First-principles data

Formula	Symmetry	Method	Magnetic moment [μB per atom]
C2 Cs1 O6 Sc1	#166	r²SCAN	0.00
Na1 Ni2 Sb2 Ta1	#122	r²SCAN	0.00